[HSE] N₅NbTi₃Zr (#160), neutral vacancy on the Ti sublattice (VTi) (site 3 of 3), 40-atom cell (remark: doubtful: the cells may differ in a second way, such as a distortion that only some of them made, so their differences needn't come from the stated change): D(E) averaged from about 0.4 eV below to about 0.4 eV above E_F = 0.293 states/eV per atom
[r²SCAN+D3(BJ)] Sb2S3 (P21/m), sheet, 2 layers: VBM depth below vacuum = 5.2 eV
[PBE0] SnGe14Si (R3m): theoretical largest E_g near the Fermi energy = 0.776 eV, theoretical gap between the highest occupied and lowest unoccupied levels = 0.776 eV
[B3PW91] LiNbO2 (P63/mmc): theoretical largest E_g near the Fermi energy = 2.791 eV, theoretical gap between the highest occupied and lowest unoccupied levels = 2.791 eV
[GGA-PBEsol] Zr6VNiO2 (Amm2): volume per atom = 16 Å3/atom
[r²SCAN] GdCd3 (P63/mmc), (0001) surface, 4.9 Å film: D(E) averaged from about 0.2 eV below to about 0.2 eV above E_F = 0.617 states/eV per atom, spin polarization ratio near the Fermi energy = 7.66 %, maximum local spin moment = 7.047 Bohr magnetons
[GGA-PBEsol] NiP₂Zr₂ (101̄0) surface (#194), 6.5 Å film: vacuum work function = 3.9 eV
[r²SCAN] Fe₂V₃ (#123) (remark: doubtful): ΔH_f = -0.1 eV/atom
[r²SCAN+SOC] Au₃La₃Pd₂ (110) surface (#63), 7.7 Å film (remark: doubtful: it includes the strain energy of another functional's geometry): surface energy σ = 1.1 J/m^2
[r²SCAN+D3(BJ)] double perovskite LuNbO₆Sr₂ (010) surface, 5.8 Å film: surface energy σ = 1.4 J/m^2
[r²SCAN] Bi₂Ge₂Se₅, Br replacing Se (BrSe) (next to 3 Bi) in a sheet, 5% Br: vertical height h between the lowest and highest atoms = 13.75 Å, mean distance between the dopant and its 3 nearest neighbours = 3.056 Å, per-atom area change ΔA/A_0 = 2.117 %
[GW (G₀W₀@r²SCAN)] GaMgSc (110) surface (#216), 9.0 Å film: theoretical lowest direct band-gap energy E_dir = 0.691 eV